Simulation summary

formula; symmetry; system; functional; E_surf [J m-2]
GaAl3Sb4; R3m; (11-20) surface, 8.7 Å film; PET-OMat-S (machine-learned potential); 0.52